First-principles data

At the mBEEF level, a Bi(Se) center in ordered Cd0.25Hg0.75Se (I-42m) (1-in-16 replacement) (remark: doubtful: the moment doesn't fit the electron count, so bands are partly filled on this k-mesh) shows a theoretical electronic gap between occupied and empty levels of 0.000 eV. According to B1WC, a P(Mg) center in post-perovskite MgGeO3 (Cmcm) (1-in-6 replacement) has a theoretical electronic gap between occupied and empty levels of 1.149 eV, a total magnetization of the cell of 0.999 μ_B and a largest on-site spin moment of 0.345 μ_B. According to DFT-HSE06, a neutral Ge(Sn) center in SnGe6 (P-1) (simulation box of 28 atoms) has a theoretical electronic gap between occupied and empty levels of 0.200 eV. At the DFT-PBEsol level, Mn substituting for As (4-fold site) in Cd2GeAs4 (Pnma) (1 in 16) (remark: doubtful: the moment doesn't fit the electron count, so bands are partly filled on this k-mesh) shows a theoretical electronic gap between occupied and empty levels of 0.000 eV. At the DFT-PBEsol level, a neutral Vac(La) center in La6IrO12 (R-3) (simulation box of 38 atoms) shows a theoretical electronic gap between occupied and empty levels of 0.000 eV. At the HSEsol level, Ag substituting for Cu in SrCu2B2O6 (I4/mcm) (1 in 8) (remark: not the ground state) shows a theoretical electronic gap between occupied and empty levels of 2.288 eV, a total magnetization of the cell of 5.997 μ_B and a largest on-site spin moment of 0.704 μ_B. At the DFT-r2SCAN level, SnGe6Si (Amm2) shows a theoretical electronic gap between occupied and empty levels of 0.000 eV. At the DFT-PBEsol level, a neutral Vac(Cd) center (site 1 of 3) in Pb4Cd3SnSe8 (Pm) (simulation box of 32 atoms) shows a theoretical electronic gap between occupied and empty levels of 0.000 eV. According to rev-vdW-DF2, a Hg(Ga) center (site 1 of 2) in In2GaSb3 (P3m1) (1-in-8 replacement) has a theoretical electronic gap between occupied and empty levels of 0.000 eV. At the DFT-HSE06 level, a neutral Ge interstitial in VGeO4 (I-4) (30-atom cell) shows a theoretical electronic gap between occupied and empty levels of 2.362 eV, a total magnetization of the cell of 7 μ_B and a largest on-site spin moment of 1.536 μ_B. At the DFT-HSE06 level, a Sn(In) center (site 4 of 5) in In5Ga2PSb6 (R3m) (dopant: Sn, 20%) (remark: doubtful: the moment doesn't fit the electron count, so bands are partly filled on this k-mesh) shows a theoretical electronic gap between occupied and empty levels of 0.000 eV, a total magnetization of the cell of 0.778 μ_B and a largest on-site spin moment of 0.188 μ_B. According to PBEsol+D3(BJ), a neutral Vac(Sb) center (site 2 of 5) in ordered In0.125Ga0.875As0.375Sb0.625 (Pm) (simulation box of 32 atoms) has a theoretical electronic gap between occupied and empty levels of 0.000 eV. According to GFN1-xTB (tight binding), a neutral Vac(Ti) center in Ti4PdS8 (F-43m) (simulation box of 52 atoms) has a theoretical electronic gap between occupied and empty levels of 0.000 eV. According to DFT-PBEsol, a Ru(Zr) center (8-fold site) in Zr3GeO8 (I-42m) (1-in-6 replacement) has a theoretical electronic gap between occupied and empty levels of 0.603 eV. According to DFT (LDA), a neutral Vac(Mo) center (site 1 of 4) in ordered MoS0.25Se0.5Te1.25 (Cm) (simulation box of 24 atoms) has a theoretical electronic gap between occupied and empty levels of 0.000 eV. At the DFT-HSE06 level, a neutral Ga-on-Al antisite (next to 3 N and 1 P) in Ga5Al3N4P4 (R3m) (48-atom cell) shows a theoretical electronic gap between occupied and empty levels of 0.000 eV.